crystal & case & functional & mean Cd charge state from Bader partitioning, positive for electron loss [e] & mean Hf charge state from Bader partitioning, positive for electron loss [e] & mean Zr charge state from Bader partitioning, positive for electron loss [e] & mean O charge state from Bader partitioning, positive for electron loss [e] \\
\hline
Hf$_{0.5}$Zr$_{0.5}$O$_{2}$:Cd (6.25 cat%) in the monoclinic P21/c phase with compensating V_O on 3.12% of sites & no applied stress, one SQS realization with cell contents Hf$_{15}$Zr$_{15}$Cd$_{2}$O$_{62}$ & r2SCAN+rVV10 & 1.32 & 2.72 & 2.68 & -1.35 \\
polar orthorhombic (Pca21) Hf0.5Zr0.5O2 with Cd on 3.12% of the cation sites and compensating vacancies on 1.56% of the O sites & stress-free, one quasi-random Zr16Hf15CdO63 cell & r2SCAN+rVV10 & 1.33 & 2.73 & 2.69 & -1.35 \\